According to DFT (PBEsol), interphase-boundary diffusion of Ru along the coincidence-matched Cu(111)/Ti(0001) interface (4:3 surface unit cells, twist angle 30°, in-plane strain in Ti of -0.6% and -0.6%) (remark: the same calculation in r2SCAN missed its lab check; an idealized interface) has a relative stability of substitutional Ru (energy above the lowest-energy Ru state there) of 0.00 eV. At the r2SCAN meta-GGA level, diffusive transport of ruthenium along the Σ3[1-10](112) symmetric tilt GB in molybdenum (bcc) (remark: this method missed its lab check) shows a relative stability of substitutional Ru (energy above the lowest-energy Ru state there) of 0.00 eV and a relative stability of the Ru_Mo–V_Mo pair (energy above the most stable Ru state there) of 2.46 eV. According to r2SCAN meta-GGA, Ru diffusion along the Σ3 (111)[1-10] symmetric tilt grain boundary in fcc Cu (remark: this method missed its lab check) has a relative stability of substitutional Ru (energy above the lowest-energy Ru state there) of 0.00 eV and a relative stability of the Ru_Cu–V_Cu pair (energy above the most stable Ru state there) of 1.16 eV.